Crystal, Space group, Case, Theory, Average outward movement of the atoms coordinating the defect site [angstrom], Maximum host-atom displacement Δr_max [angstrom]
Be₅CdO₆, No. 8, "neutral O vacancy (site 5 of 6), supercell of 36 atoms", LDA, 0.085, 0.508
β-pyrochlore CsOs₂O₆, -, "neutral Cs vacancy, supercell of 36 atoms", PBEsol, 0.050, 0.175
GeBi₂Te₄, No. 166, "neutral Ge-on-Te antisite (3-fold site), supercell of 28 atoms", rev-vdW-DF2, -0.250, 0.281
WMo₃Se₈, No. 187, "neutral W-on-Mo antisite (site 1 of 2), supercell of 48 atoms", r²SCAN+D3(BJ), 0.000, 0.006
Ga3P2Bi, I-4m2, "neutral Ga vacancy (next to 2 Bi and 2 P), 30-atom cell", PBE, -0.284, 0.484
Hf3Ti3N4O6, Cm, "neutral Hf vacancy (site 1 of 3), 48-atom cell", PBEsol, 0.104, 0.247
PbHCl, No. 194, "neutral H vacancy, supercell of 24 atoms", PBEsol, 0.069, 0.075
As2Si3O9, P63/m, "neutral O vacancy (next to 1 As and 1 Si), 28-atom cell", PBE+D3(BJ), -0.309, 0.403
PbSnS2, Amm2, "neutral S vacancy (5-fold site), 24-atom cell", r²SCAN+rVV10, -0.115, 0.469
BaTiTe₂H₂, No. 25, "neutral H vacancy (1-fold site), (100) biaxial strain ε = +0.75% (indexed on the ordered crystal's axes), 24 atoms per cell", PBE, 0.151, 0.151
Ge₅Si₉, No. 1, "neutral Si vacancy (site 6 of 9), supercell of 28 atoms", PBE, -0.240, 0.317
InSc2AlN4, P-4m2, "neutral Al vacancy, 32-atom cell", r2SCAN, 0.471, 0.472
NaBaCeAsO₆, No. 216, "neutral Na-on-Ce antisite, supercell of 40 atoms", PBEsol, 0.059, 0.303
LiNbO3-type zinc metagermanate, No. 161, "neutral Zn-on-Ge antisite, supercell of 40 atoms", PBEsol, 0.116, 0.232
laitakarite (Bi4Se3), R-3m, "neutral Se-on-Bi antisite (next to 3 Bi and 3 Se), 28-atom cell", PBE+D3(BJ), -0.001, 0.072
SnGeSi₄, No. 44, "neutral Si vacancy (next to 2 Si and 2 Sn), supercell of 30 atoms", PBE, -0.452, 1.847
KBe₂BO₃F₂, No. 155, "neutral F vacancy, supercell of 36 atoms", PBEsol, 0.073, 0.073
MgHgZn3S5, Cm, "neutral Hg-on-Zn antisite (site 3 of 3), 30-atom cell", PBEsol, 0.176, 0.212
PbMgSeTe, R3m, "neutral Se vacancy, 28-atom cell", PBEsol, -0.019, 0.347
Cd₂HgZn₂S₅, No. 160, "neutral Cd vacancy (site 2 of 2), supercell of 30 atoms", r2SCAN, -0.150, 0.204
Ge₅SiN₈, No. 166, "neutral Ge vacancy (6-fold site), supercell of 28 atoms", PBEsol, 0.139, 0.216
LaYAl₂O₆, No. 155, "neutral O vacancy (6-fold site), supercell of 40 atoms", PBE, -0.001, 0.268
Pb₃S₂Se, No. 2, "neutral Se-on-S antisite (site 3 of 3), supercell of 36 atoms", r2SCAN, 0.053, 0.063
Ge₃Si₇, No. 44, "neutral Ge vacancy (site 1 of 2), supercell of 30 atoms", PBEsol, -0.391, 0.523